crystal  space group  method  result
Mo-Cr-Pd compound MoCr₃Pd₁₂  P4/mmm, No. 123  r2SCAN  states at the Fermi level per eV per atom of its element (Mo 4d) 1.50; states at the Fermi level per eV per atom of its element (Cr 3d) 1.23; states at the Fermi level per eV per atom of its element (Pd 4d) 0.72
K₃B₆O₁₀Br  R3m, No. 160  r2SCAN  quadrupole coupling size (Br) 19.3 MHz; highest NQR line (Br) 9.64 MHz